Calculated properties

AlB2-type B2Ti in P6/mmm, No. 191, isolated Nb impurity; r²SCAN; E_sol(Nb) -2.50 eV; solution enthalpy ΔH_sol of Nb at the solid solubility limit -0.09 eV; volume change per Nb solute atom 2.2 Å^3
ordered MgSe0.75S0.25 in R3m, No. 160; r²SCAN+rVV10; mean atomic volume 25.1 Å^3/atom
Ag2Se4SiSr in I222, No. 23; r²SCAN; high-frequency dielectric constant ε∞ (r2SCAN) 6.83
(001)-oriented Hf7Mg16O32Tc surface in C2/m, No. 12; r²SCAN; surface energy σ 0.83 J/m2
PdSbTe in P213, No. 198; r²SCAN+rVV10; formation energy per atom -0.38 eV atom⁻¹
Pr4Ni3Zn in Pmm2; r²SCAN (remark: 4f moments left out); net magnetic moment μ 0.00 μ_B/atom
(001)-oriented BRh3Sn surface in P4/mbm, No. 127; RPBE; H adsorption energy (RPBE) -0.259 eV
(11-20)-oriented Co3Ga2Mn3 surface in R3m, No. 160; RPBE; N adsorption energy (RPBE) -1.06 eV